Simulation summary

Crystal	Space group	Case	Theory	DOS within ~0.4 eV of E_F [states/eV per atom]
monoclinic Y4GeBiSe2	P2/m, No. 10	-	vdW-DF3-opt2	0.291
tetragonal Pd4CuAuPt2	I4/mmm, No. 139	-	LDA	1.108
Hf3Si2	P4/mbm	-	r2SCAN	0.614
enargite-type Cu3SbS4	-	palladium on the antimony site, 1 out of 4	r2SCAN	0.349
hexagonal Ni2ScSi	P6_3/mmc, No. 194	neutral silicon antisite on the nickel site, 32-atom supercell	HSE06	0.285
monoclinic Al3CoTi4	Cm, No. 8	iridium on the cobalt site, 1 out of 5	BEEF-vdW	0.973
rhombohedral Mo2Ta3	R-3m, No. 166	titanium on the tantalum site (next to 7 Mo and 7 Ta), 1 out of 21	r²SCAN+D3(BJ)-ATM	0.756
trigonal TaSnTiSe6	P3m1, No. 156	aluminum on the tin site, 1 out of 4	r2SCAN	0.361